Simulation summary

We ran PBE+U on Co6O7Rb2 (Pnnm, orthorhombic) and found that its mean atomic volume is 14 Å³ per atom.
When Cd5S3Te2 (R3m) is calculated with PET-OMat-S (machine-learned potential) (remark: without LO-TO splitting), the top zone-centre optical mode is 272 cm⁻¹.
We ran PBE on LuO3Y (P3m1, trigonal) (+0.5% axial strain in the [11-20] direction) and found that its ΔE vs. the undeformed cell is 0.073 meV atom⁻¹ and its σ_uniaxial (tensile > 0) is 0.329 GPa.
When Cd4SeTe3 (P-43m, cubic) ((111)-plane biaxial strain: +1%) is calculated with SevenNet-l3i5 (machine-learned potential), the ΔE vs. the undeformed cell is 1.376 meV atom⁻¹ and the direction-averaged in-plane stress σip (positive for tension) is 0.628 GPa.
We ran r2SCAN on WTaFe2 (Fm-3m) and found that its N(E) within ~0.2 eV of EF is 0.796 states/eV per atom, its mean Fermi velocity ⟨vF⟩ is 2.785 10⁵ m/s, its spin polarization around the Fermi energy is 54.57 %, its GH is 75.19 GPa, its Young's modulus (Voigt–Reuss–Hill average) is 203.3 GPa and its elastic stiffness constant C11 is 311.1 GPa.
When Zr3Si5C8 (P-4) (+1.5% biaxial strain in the (100) plane, other dimensions held) is calculated with MS2, the mh* (harmonic average over directions) is 0.882 mₑ, the ΔE vs. the undeformed cell is 6.542 meV atom⁻¹ and the direction-averaged in-plane stress σip (positive for tension) is 5.734 GPa.
We ran LDA on Se4SnZr (P2/m, monoclinic) ((100)-plane biaxial strain: -1.5%) and found that its ΔE vs. the undeformed cell is 3.521 meV atom⁻¹ and its direction-averaged in-plane stress σip (positive for tension) is -1.646 GPa.
When WC-type MoP (+3.6% axial strain in the [11-20] direction) is calculated with PET-OMat-S (machine-learned potential), the ΔE vs. the undeformed cell is 14.18 meV atom⁻¹ and the σ_uniaxial (tensile > 0) is 8.463 GPa.
When Ga2PSb (P-4m2, tetragonal) is calculated with PBE+D3, the formation enthalpy is -0.2 eV per atom.
We ran PBE on Co4Fe3Ga3Ni2 (P-3m1, trigonal) and found that its N(E) within ~0.4 eV of EF is 0.672 states/eV per atom, its spin polarization around the Fermi energy is -37.55 % and its largest local magnetic moment (spin contribution) is 2.825 μB.
When LiAg2Bi (Fm-3m) is calculated with LDA (remark: doubtful), the N(E) within ~0.2 eV of EF is 0.174 states/eV per atom.
We ran MS2 on Si3TiVZr (Amm2, orthorhombic) (strained +2.25% in shear between [001] and [010]) and found that its computed Eg is 0.0 eV.
We ran PBE on O3SiZn (Cm, monoclinic) and found that its formation enthalpy is -1.9 eV per atom. As measured, O3SiZn (phase not stated) has a formation enthalpy of -1260 kJ/mol (298 K).
When FeIr3MnNi3 (P-4m2, tetragonal) is calculated with PBEsol, the net magnetic moment μ is 0.7 μB/atom.
We ran MACE-MPA-0 (machine-learned potential) on BiGeMg10 (C2, monoclinic) ((001)-plane biaxial strain: +2.4%) and found that its ΔE vs. the undeformed cell is 3.867 meV atom⁻¹ and its direction-averaged in-plane stress σip (positive for tension) is 1.105 GPa.
We ran PBE on HfO4Sn (P-3m1, trigonal) (under an applied pressure of 2 GPa) and found that its lattice parameter a is 6.265 Å, its c lattice constant is 10.33 Å, its ρ is 3.416 g/cc, its mean nearest-neighbour (NN) spacing is 1.924 Å and its avg. NN distance at the Hf site (4 neighbors) is 1.929 Å.